Ba2PdCuP2 (P-6m2, no. 187)
functional: r²SCAN
electrical resistivity at 300 K: 32.0 μΩ-cm

Y2Ru (I4/mcm, no. 140)
functional: r²SCAN
electrical resistivity at 300 K: 41.0 μΩ-cm

BaMg6Ag4 (P-6m2)
functional: r²SCAN
electrical resistivity at 300 K: 23.0 μΩ-cm

Ca2PdPt2 (Immm)
functional: r²SCAN
electrical resistivity at 300 K: 17.0 μΩ-cm